LAK predicts that MnLi2N2 in P-3m1 (-0.75% [1-100] uniaxial strain) has a net magnetic moment μ of 0.60 μ_B/atom.

GGA-PBEsol predicts that FeGe2 in Fmmm (+3% shear strain between [100] and [001]) has a net magnetic moment μ of 0.00 μ_B/atom.

HSE gives NaCrO2 (sodium chromium oxide) in C2/m (at the lattice parameters of CuCrO2) a net magnetic moment μ of 0.00 μ_B/atom.

GGA-PBE gives Ru2SnPb3O9 in P4/mmm ((110) biaxial strain, ε∥ = +1.5%, ε⊥ = 0) a net magnetic moment μ of 0.27 μ_B/atom.